At the rev-vdW-DF2 level, the band of the bend of OH bonded to Si (mixed with the Si-O stretch of OH bonded to Si; one mode per cell) at the reacting site before the step O-SiH3* + H2O → O-SiH2(OH)* + H2 (earlier: SiH3(NiPr2) binds at O-H and loses NiPr2 as HNiPr2) on alpha-cristobalite SiO2 (101) surface carrying 4.9 × 10¹⁴ single silanols/cm² (computational cell 1.6 nm² in area) (remark: such values missed their lab check in r2SCAN+rVV10) shows a harm. freq. of 861 cm-1.

According to r2SCAN+rVV10, the band of the skeletal bend at Hf bonded to five F and O (mixed with the skeletal bend at Hf bonded to two F and four O; 2 modes per cell) on amorphous HfO2 with 6.7 F per nm² (1.2 nm² cell) (remark: such values missed their lab check in r2SCAN+rVV10; one small patch, and a learned potential made the glass; less sure, as it couples to atoms that were held) has an intensity-weighted mean harmonic frequency of 499 cm-1.

At the r2SCAN+rVV10 level, the band of the twist of BH2 bonded to two Ge (mixed with the wag of H bonded to B and Ge; one mode per cell) at the reacting site after the step B2H6(g) → BH3* + BH3(g) (at the two atoms of one dimer (bare Ge and bare Ge)) on otherwise H-covered Si(001)-2×1, with its top layer of Ge (computational cell 2.4 nm² in area) (remark: the product may have lower forms) shows a harm. freq. of 933 cm-1 and a harmonic frequency with H replaced by D of 670 cm-1.

At the PBEsol level, the band of the antisymmetric Si-N stretch of NH bonded to two Si (one mode per cell) at the reacting site before the step N-H* + MoCl5 → N-MoCl4* + HCl on β-Si3N4(0001) functionalized with NH2 at 6.0/nm² and NH at 6.0/nm² (computational cell 1.5 nm² in area) (remark: such values missed their lab check in r2SCAN+rVV10; less sure, as it couples to atoms that were held) shows a harm. freq. of 931 cm-1.

At the rev-vdW-DF2 level, the band of the O-H stretch of OH bonded to two Al (the 2nd highest in wavenumber of 3 such; one mode per cell) on amorphous Al2O3 with 7.2 OH per nm² (1.1 nm² cell) (remark: such values missed their lab check in r2SCAN+rVV10; one small patch, and a learned potential made the glass) shows a harm. freq. of 3591 cm-1.